crystal	symmetry	system	functional	remark	¹³⁹La Fermi contact hyperfine coupling [MHz]	anisotropic ¹³⁹La hyperfine coupling constant b (A∥ = a + 2b) [MHz]
hexagonal lanthanum oxide	P-3m1	O-site F paired with O-site N, charge -1, spin 1/2, on the O site with 6 La at a mean 2.73 Å and the O site with 4 La at a mean 2.39 Å, about Cs symmetry, nucleus: La with 7 O at 2.31 to 2.77 Å, 3.96 Å from the atom with the most spin	r2SCAN on HSE06 geometries	hardly checked against measurements for such a metal; this charge is never the stable one; the defect's images may have set the spin's place; the orbital term is left out, and may be large; the isotropic part lacks core polarization	13.6	0.28